First-principles data

Compound & Space group & Theory & G [GPa] & Young's modulus [GPa] \\
\hline
CdNiGe2O6 & C2/c, #15 & r2SCAN & 52 & 138 \\
calcium gallium arsenide CaGa2As2 & R-3m, #166 & r2SCAN+rVV10 & 45 & 109 \\